Simulation summary

Task: estimate the r2SCAN+U+rVV10 result for cubic perovskite rubidium manganese trichloride.
Answer: net magnetic moment 0.0 μB per atom

Task: estimate the r2SCAN meta-GGA result for orthorhombic IrGeAs (#31).
Answer: net magnetic moment 0.0 μB per atom

Task: estimate the r2SCAN meta-GGA result for rhombohedral AcCuO2 (#166).
Answer: net magnetic moment 0.0 μB per atom

Task: estimate the r2SCAN+rVV10 result for monoclinic WTeBr4 (#9).
Answer: net magnetic moment 0.0 μB per atom

Q: What does HSE06 hybrid DFT give for tetragonal Ba2HgWO6 (#87)?
A: The net magnetic moment is 0.0 μB per atom.

Q: What does r2SCAN meta-GGA give for hexagonal SrIF (strontium fluoroiodide) (#194)?
A: The net magnetic moment is 0.0 μB per atom.

Q: What does r2SCAN meta-GGA give for orthorhombic Na3TbHg2Pb2 (#69) (remark: 4f moments left out)?
A: The net magnetic moment is 0.0 μB per atom.

Q: What does r2SCAN+rVV10 give for hexagonal KZnAs (#194)?
A: The net magnetic moment is 0.0 μB per atom.

Task: estimate the r2SCAN meta-GGA result for trigonal BiGaWO6 (#149).
Answer: net magnetic moment 0.0 μB per atom

Q: What does r2SCAN+rVV10 give for tetragonal Mg2PdIn2 (#139)?
A: The net magnetic moment is 0.0 μB per atom.

Q: What does r2SCAN meta-GGA give for trigonal LiHgAlF6 (#163)?
A: The net magnetic moment is 0.0 μB per atom.

Q: What does r2SCAN meta-GGA give for Zr3C2 (Fddd)?
A: The net magnetic moment is 0.0 μB per atom.